Calculated properties

H-terminated Si(111) (one H per surface Si atom), band of the rock of CH3 bonded to N (mixed with the rock of CH3 bonded to C; the lower in wavenumber of 2 such; 6 modes per cell) at the reacting site after the step Si-H* + Hf(NEtMe)4 → Si-Hf(NEtMe)3* + HNEtMe, 1.2 nm² surface cell
functional: r2SCAN+rVV10
remark: the product may have lower forms
minimum harmonic wavenumber among the band's modes: 1094 cm-1
position of the band's highest-lying mode in the harmonic approximation: 1119 cm-1
harmonic wavenumber for polarization perpendicular to the surface: 1113 cm-1
harmonic wavenumber for an electric field parallel to the surface: 1103 cm-1

NH2-terminated α-cristobalite SiO2(101) (4.9 NH2/nm²), band of the Si-N stretch of NH2 bonded to Hf and Si (mixed with the motion of the slab's own bonds; 2 modes per cell) at the reacting site after the step N-H* + HfCl4 → N-HfCl3* + HCl, 1.6 nm² surface cell
functional: r2SCAN+rVV10
remark: such values missed their lab check in r2SCAN+rVV10; one of several forms of this termination; the product may have lower forms
minimum harmonic wavenumber among the band's modes: 824 cm-1
position of the band's highest-lying mode in the harmonic approximation: 843 cm-1
harmonic wavenumber for polarization perpendicular to the surface: 837 cm-1
harmonic wavenumber for an electric field parallel to the surface: 832 cm-1